Calculated properties

When Cl diffusion along the Σ7 (321)[-111] symmetric tilt grain boundary in fcc Ir is calculated with DFT (PBEsol) (remark: the same calculation in r2SCAN missed its lab check), the E_seg relative to the most stable bulk Ir site (negative = bound) is -2.20 eV.